Within DFT-r2SCAN, YIr3B2 (P6/mmm) is found to have a reflectivity at 450 nm of 46 %, a reflectivity at 550 nm of 57 %, a reflectivity at 633 nm of 55 % and a reflectivity at 650 nm of 53 %.